First-principles data

| formula | space group | case | method | remark | result | observed |
|---|---|---|---|---|---|---|
| Zn2SnTe3Se | Cm | - | PET-MAD-S 1.6 (machine-learned potential) | - | volume 30.6 Å³/atom | - |
| VRuPtAu | Pmmm | - | SOGGA | - | net magnetic moment 0.12 μB/atom | - |
| Sn3S4Te2 | P3m1 | - | LDA (VWN) | - | density of states within about 0.2 eV of the Fermi level 0.278 states/eV per atom | - |
| Fe2PtPd | P4/mmm | +1.6% equibiaxial strain in (001) | SevenNet-l3i5 (machine-learned potential) | - | volume 14.2 Å³/atom | - |
| Zn3S2Te | P3m1 | -0.5% equibiaxial strain in (0001) | Stillinger-Weber (force field) | - | volume 22.8 Å³/atom | - |
| Lu2AsTe | R-3m | - | DFT-PBEsol | - | volume 24.2 Å³/atom | - |
| CaBeSi2N4 | I-4 | - | SevenNet-0 (machine-learned potential) | - | volume 10.6 Å³/atom | - |
| NbSi3CGe3 | Pmm2 | - | DFT-HSE06 | without LO-TO splitting | highest zone-center phonon frequency 652 cm-1 | - |
| CsCa4As3 | P4/mmm | - | M08-HX | - | calculated smallest direct gap 3.323 eV | - |
| CdO | Fm-3m | -2.4% uniaxial strain along [001] | DFT-HSE06 | - | lowest optical phonon at the zone centre (negative if imaginary) 220.4 cm⁻¹ | - |
| chalcopyrite ZnGeSb2 | I-42d | - | PET-OMAD-S+D3(BJ) (machine-learned potential) | - | bulk modulus 55 GPa | - |
| Mo3As2P | P-62c | - | DFT (LDA) | - | density of states within about 0.4 eV of the Fermi level 0.423 states/eV per atom; highest zone-centre vibration of the computed cell 379.0 cm⁻¹; energy of mixing from MoP and MoAs in the P-6m2 structure 21.59 meV/atom | - |
| CaHfAu2 | P4/mmm | - | DFT (LDA) | - | density of states within about 0.2 eV of the Fermi level 0.815 states/eV per atom; mean Fermi velocity 3.693 10⁵ m/s | - |
| Mg6TiO8 | Fm-3m | +1.5% axial strain along [001] at fixed cross-section | rigid-ion Morse (force field) | - | lowest optical phonon at the zone centre (negative if imaginary) 148.2 cm⁻¹ | - |
| D019 Fe3Ga | - | -1.6% equibiaxial strain in (10-10) | PET-OMat-S (machine-learned potential) | without LO-TO splitting | highest zone-center phonon frequency 298 cm-1 | - |
| NbRhGe | F-43m | uniaxial [110] strain of +1% | DFT-PBEsol | - | lowest optical phonon at the zone centre (negative if imaginary) 198.8 cm⁻¹ | - |
| CsKAgSb | P21/m | -2.4% biaxial strain in the (001) plane | BEEF-vdW | - | calculated band gap 1.14 eV | - |
| Pr2Cu2GeSn | P-6m2 | - | PBEsol+SOC | - | density of states within about 0.2 eV of the Fermi level 2.615 states/eV per atom; largest spin moment on one atom 1.904 μB; largest orbital moment on one atom, in size 1.697 μB | - |
| Fr2Tl2I3Br | Pm | - | DD-r²SCANH | - | calculated band gap 4.58 eV | - |
| titanium nitride (TiN) | Cmcm | keeping the MoN lattice | DFT-r2SCAN | - | calculated band gap 0.00 eV | unstrained TiN (rock-salt (B1), Fm-3m): band gap 0 eV (a metal, no gap) |
| NiPtAl2 | P4/mmm | uniaxial [001] strain of +0.8% | rVV10 | without LO-TO splitting | highest zone-center phonon frequency 323 cm-1 | - |
| LiAgAl2Se3Te | P1 | - | DFT-PBEsol | - | transverse speed of sound in a polycrystal 1.961 km/s; elastic Debye temperature 224.4 K | - |
| CrCo2Al | Fm-3m | +1% equibiaxial strain in (001) | PBEsol+SOC | - | density of states within about 0.2 eV of the Fermi level 1.037 states/eV per atom; largest spin moment on one atom 1.521 μB; largest orbital moment on one atom, in size 0.016 μB | - |
| Au3Ag2In | P-6m2 | - | DFT-PBEsol | - | bulk modulus 123 GPa | - |
| K3Nb2BiO9 | P-3m1 | - | vdW-DF3-opt1 | doubtful | hole mass (harmonic mean over directions) 1.414 m_e | - |
| InGaAlVAs4 | Pm | +2.4% uniaxial strain along [100], other dimensions held | DFT-PBEsol | - | lowest optical phonon at the zone centre (negative if imaginary) 41.43 cm⁻¹ | - |
| CaP4 | P21/c | - | OFR2 | doubtful: it includes the strain energy of another functional's geometry | formation energy -0.53 eV/atom | - |
| CsHgInCl6 | P312 | - | DFT (LDA) | - | shear modulus (Hill average) 5.22 GPa; Young's modulus (Hill average) 14.38 GPa; elastic constant C11 33.38 GPa; elastic constant C12 21.58 GPa; elastic constant C13 16.21 GPa | - |
| TaNb3CN3 | P4mm | - | PET-OMat-S (machine-learned potential) | - | shear modulus (Hill average) 119.2 GPa; Young's modulus (Hill average) 315.5 GPa; elastic constant C11 495.6 GPa; elastic constant C12 282.0 GPa; elastic constant C13 164.6 GPa; elastic constant C33 487.5 GPa | - |
| Sn4S5 | I4/m | - | DFT-r2SCAN | without LO-TO splitting | highest zone-center phonon frequency 206 cm-1 | - |
| GaAl2Bi3 | Imm2 | keeping the GaAl2Sb3 lattice | AM05 | - | calculated band gap 0.00 eV | - |
| CaPbMo2O8 | I-4 | - | DFT-PBEsol | - | static dielectric constant 16.7 | - |